DFT results

formula; space group; case; functional; result
YAlGeO5; Pbam; zinc replacing aluminum, 1 in 4; DFT-r2SCAN; "unit cell dimension a 7.242 Å; cell length b 8.438 Å; c 5.631 Å; mean dopant–neighbour distance over the 6 closest atoms 1.999 Å; relative change in volume per atom 1.582 %"
VPt3S8; P-3m1; niobium replacing platinum (site 1 of 2), 1 in 9; r2SCAN+rVV10; "unit cell dimension a 3.484 Å; c 21.68 Å; mean dopant–neighbour distance over the 6 closest atoms 2.486 Å; relative change in volume per atom 2.225 %"
ScAg2In; Fm-3m; Zn substituting for Ag, 1 in 16; DFT-r2SCAN; "unit cell dimension a 6.730 Å; mean dopant–neighbour distance over the 8 closest atoms 2.889 Å; relative change in volume per atom -0.418 %"
cadmium cyanamide; R-3m; arsenic replacing nitrogen, 1 in 16; DFT-r2SCAN; "unit cell dimension a 3.634 Å; c 14.72 Å; mean distance between the dopant and the closest atom 1.762 Å; relative change in volume per atom 6.198 %"
Rh4Co5; I4/mmm; iron replacing cobalt (next to 8 Co and 4 Rh), 1 in 15; DFT-r2SCAN; "unit cell dimension a 7.802 Å; c 3.712 Å; mean dopant–neighbour distance over the 12 closest atoms 2.582 Å; relative change in volume per atom 0.480 %"
La4Pd2Ag5; P2/m; -; DFT-r2SCAN; "unit cell dimension a 7.503 Å; cell length b 3.978 Å; c 9.236 Å; density 7.907 g/cc; mean nearest-neighbour (NN) spacing 2.902 Å; angle β between the conventional lattice vectors a and c 94.80 °"
Sc6WSb2; P-62m; -; DFT-r2SCAN; "unit cell dimension a 7.602 Å; c 4.126 Å; density 5.606 g/cc; mean nearest-neighbour (NN) spacing 2.879 Å; closest atom–atom distance 2.742 Å"
ScMnPd6; P4/mmm; copper replacing manganese, 1 in 4; DFT-r2SCAN; "unit cell dimension a 3.935 Å; c 7.892 Å; mean dopant–neighbour distance over the 12 closest atoms 2.754 Å; relative change in volume per atom -0.508 %"
Sr2MgAu4Ge3; C222; indium replacing germanium (4-fold site), 1 in 9; DFT-r2SCAN; "unit cell dimension a 6.341 Å; cell length b 6.350 Å; c 10.96 Å; mean dopant–neighbour distance over the 4 closest atoms 2.798 Å; relative change in volume per atom 1.466 %"
alpha-nickel molybdate; C2/m; rhenium replacing molybdenum (site 2 of 2), 1 in 4; DFT-r2SCAN; "unit cell dimension a 9.510 Å; cell length b 8.729 Å; c 7.689 Å; mean dopant–neighbour distance over the 4 closest atoms 1.824 Å; relative change in volume per atom -0.141 %"
Al4ZrTiO10; Amm2; -; DFT-HSE06; "unit cell dimension a 9.981 Å; cell length b 3.603 Å; c 9.433 Å"
K2CdSn; Cmcm; germanium replacing tin, 1 in 8; DFT-r2SCAN; "unit cell dimension a 10.85 Å; cell length b 8.580 Å; c 6.424 Å; mean dopant–neighbour distance over the 2 closest atoms 2.616 Å; relative change in volume per atom -1.365 %"
gamma titanium aluminide; -; silver replacing titanium, 1 in 16; DFT-r2SCAN; "unit cell dimension a 2.824 Å; c 4.038 Å; mean dopant–neighbour distance over the 12 closest atoms 2.845 Å; relative change in volume per atom 0.302 %"
Ga4Al3P2As5; R3m; silicon replacing gallium (site 3 of 4), 1 in 12; DFT-r2SCAN; "unit cell dimension a 3.973 Å; c 67.85 Å; mean dopant–neighbour distance over the 4 closest atoms 2.381 Å; relative change in volume per atom -0.011 %"
HfZrV4; F-43m; -; DFT-PBEsol; unit cell dimension a 7.236 Å
Sr2Al3Sn; R-3m; gallium replacing aluminum, 1 in 12; DFT-r2SCAN; "unit cell dimension a 5.794 Å; c 15.27 Å; mean dopant–neighbour distance over the 6 closest atoms 2.976 Å; relative change in volume per atom -0.099 %"